Calculated properties

At the r2SCAN level, an H atom (neighbours Ga at 1.62 Å (which has 3 O), Ga at 1.92 Å (4 O); nearest O at 2.38 and 2.64 Å) at an O vacancy holding one H (charge +1; as H on metal; the missing O was bonded to 3 Ga; nearest metals Ga at 1.9 Å, Ga at 2.0 Å, Ga at 2.4 Å, Ga at 2.8 Å and Ga at 3.6 Å) in amorphous Ga$_{2}$O$_{3}$ (remark: such values missed their lab check, which had only other elements; a learned potential made the glass) shows a ²H C_Q of 0.071 MHz and a quadrupolar asymmetry of 0.25.

At the LAK on r²SCAN geometries level, an H atom (of a hydroxyl; nearest O at 0.971 and 2.31 Å; its O has In at 2.18 Å (which has 5 O), In at 2.22 Å (6 O), In at 2.55 Å (6 O)) at interstitial H (charge +1; as a hydroxyl; nearest metals In at 2.6 Å, In at 2.7 Å, In at 2.7 Å, Zn at 2.9 Å and Ga at 2.9 Å) in In-Ga-Zn oxide (amorphous, 5:1:6 metal atomic ratio) (remark: such values missed their lab check, which had only other elements; a learned potential made the glass; includes a lasting rearrangement of the glass) shows a ²H C_Q of 0.287 MHz and a quadrupolar asymmetry of 0.03.